Formula; Symmetry; Functional; Result
Pd₄SrP₂; P4₂/mnm; DFT-r2SCAN; "London penetration depth without defects in r2SCAN, with any correction for spin-orbit coupling 66 nm; coherence length without defects 885 nm; product of λ and the phonons' mean square energy in r2SCAN, with any correction for spin-orbit coupling 151 meV²; logarithmic mean energy of the phonons that couple in r2SCAN, with any correction for spin-orbit coupling 12.7 meV"
Zr3GaN; Cmcm; DFT-r2SCAN; "London penetration depth without defects in r2SCAN, with any correction for spin-orbit coupling 61 nm; coherence length without defects in r2SCAN, with any correction for spin-orbit coupling 1089 nm; product of λ and the phonons' mean square energy in r2SCAN, with any correction for spin-orbit coupling 267 meV²; logarithmic mean energy of the phonons that couple in r2SCAN, with any correction for spin-orbit coupling 20.6 meV; depairing current density without defects 2.51 MA/cm²"
B1 lanthanum monoselenide; -; DFT-r2SCAN; "London penetration depth without defects in r2SCAN, with any correction for spin-orbit coupling 44 nm; coherence length without defects 1144 nm; product of λ and the phonons' mean square energy in r2SCAN, with any correction for spin-orbit coupling 77 meV²; logarithmic mean energy of the phonons that couple in r2SCAN, with any correction for spin-orbit coupling 11.3 meV"
NiZr₂As; P2₁/m; DFT-r2SCAN; "London penetration depth without defects in r2SCAN, with any correction for spin-orbit coupling 78 nm; coherence length without defects in r2SCAN, with any correction for spin-orbit coupling 2984 nm; product of λ and the phonons' mean square energy in r2SCAN, with any correction for spin-orbit coupling 130 meV²; logarithmic mean energy of the phonons that couple in r2SCAN, with any correction for spin-orbit coupling 17.7 meV"
Zn₄La; Cmcm; DFT-r2SCAN; "London penetration depth without defects in r2SCAN, with any correction for spin-orbit coupling 63 nm; coherence length without defects in r2SCAN, with any correction for spin-orbit coupling 428 nm; product of λ and the phonons' mean square energy 87 meV²; logarithmic mean energy of the phonons that couple in r2SCAN, with any correction for spin-orbit coupling 10.3 meV"
Ba2Zn; I4/mmm; DFT-r2SCAN; "London penetration depth without defects in r2SCAN, with any correction for spin-orbit coupling 68 nm; coherence length without defects in r2SCAN, with any correction for spin-orbit coupling 757 nm; product of λ and the phonons' mean square energy in r2SCAN, with any correction for spin-orbit coupling 36 meV²; logarithmic mean energy of the phonons that couple in r2SCAN, with any correction for spin-orbit coupling 7.6 meV"
Al₂Zn₃; R-3m; DFT-r2SCAN; "London penetration depth without defects in r2SCAN, with any correction for spin-orbit coupling 24 nm; coherence length without defects in r2SCAN, with any correction for spin-orbit coupling 3084 nm; product of λ and the phonons' mean square energy in r2SCAN, with any correction for spin-orbit coupling 194 meV²; logarithmic mean energy of the phonons that couple in r2SCAN, with any correction for spin-orbit coupling 15.8 meV"